First-principles data

| crystal | case | method | remark | N-H bond length (min) [Å] | longest N–H bond length [Å] | r(N-Si) [Å] | N–Si bond length to the adsorbate [Å] | H···A contact length of the donated hydrogen bond (A = N) [Å] |
|---|---|---|---|---|---|---|---|---|
| β-Si$_3$N$_4$(0001) surface with 6.0 NH$_2$ and 6.0 NH groups per nm² | surface N atom (bonded to 2 H and Si, and to Si of the adsorbate; donating an H bond to N; level with the adsorbate-free surface's top heavy atom) beside intact adsorbed SiCl2, surface coverage 0.67 nm⁻² | r²SCAN+rVV10 | at best metastable, as a reacted form is lower | 1.02 | 1.05 | 1.80 | 1.93 | 1.80 |